monoclinic Sc4PNS2 (P2/m, No. 10)
functional: r²SCAN
wavelength of the reflectance dip: 610 nm
dip reflectance: 19 %

hexagonal Y3PdGa3Si2 (P-62m, No. 189)
functional: r²SCAN
wavelength of the reflectance dip: 540 nm
dip reflectance: 49 %